First-principles data

Al3Pd5 in Pbam, No. 55, gallium incorporated on the aluminum sublattice (GaAl) (8-fold site), 1 in 12 by HSE06 → electronic DOS in a window of about ±0.4 eV centered on the Fermi energy 0.271 states/eV per atom
CoNiInSb in P21 by PBEsol → atomic volume 15.5 Å³ per atom
AlCaAsO (11-20) surface in P63mc, No. 186, 3.9 Å film by HSE06 → avg. NN distance r_NN 1.984 Å, height difference between the highest and lowest nuclei in the film 2.532 Å, shortest interatomic distance 1.693 Å
Pd3Se2 in R32, No. 155 by PBEsol → ΔH_f -0.30 eV per atom
CoO (11-20) surface in P63mc, No. 186, 8.6 Å film by HSE06 (remark: not the ground state; doubtful) → E_vac − E_VBM 6.46 eV
Zn4CuAu2 in R-3m, No. 166, neutral copper on the zinc site (CuZn) (13-fold site), 28-atom cell by PBEsol (remark: doubtful) → electronic DOS in a window of about ±0.4 eV centered on the Fermi energy 0.244 states/eV per atom
TiGeO4 in Cm, No. 8, neutral oxygen monovacancy (VO) (site 7 of 8), 36-atom cell by HSE06 → calculated largest E_g near the Fermi energy 2.941 eV, calculated E_LUMO − E_HOMO 2.941 eV
PtVSe4 in C2/m, No. 12, two-dimensional (2D) nanosheet, 2 layers by rVV10 → E_vac − E_VBM 5.13 eV
AuPtMg2Ba in I4mm, No. 107 by HISS → electronic DOS in a window of about ±0.4 eV centered on the Fermi energy 0.342 states/eV per atom
AlAg3 in C2/c, No. 15, neutral silver monovacancy (VAg) (next to 9 Ag and 3 Al), 32-atom cell by LDA → electronic DOS in a window of about ±0.4 eV centered on the Fermi energy 0.300 states/eV per atom
BaGa2Ge2 in P-3m1, (10-11) surface, 6.7 Å film by PBEsol (remark: doubtful) → electron work function 3.49 eV
GaCr4 (101) surface in I4/m, No. 87, 7.9 Å film by PBEsol → electronic DOS in a window of about ±0.2 eV centered on the Fermi energy 0.749 states/eV per atom
ZnMgSi2Sb2As2 in C2, No. 5 by PBEsol → polycrystalline P-wave velocity 4.631 km/s, polycrystalline transverse sound velocity 2.517 km/s, θ_D^el 285.1 K
Zn5Hg3S4Te4 in Pm, No. 6, neutral mercury monovacancy (VHg) (next to 4 S), 32-atom cell, from the pure elements by SevenNet-0+D3(BJ) (machine-learned potential) → formation energy E_f 1.18 eV
PtSbTe in P213, Bi substituting for Pt, 1 in 8 by HSE06 → ΔE_sub 2.49 eV
Bi3La (100) surface in I4/mmm, No. 139, 7.1 Å film by LDA (VWN) (remark: doubtful: it includes the strain energy of another functional's geometry) → E_surf 0.80 J m⁻²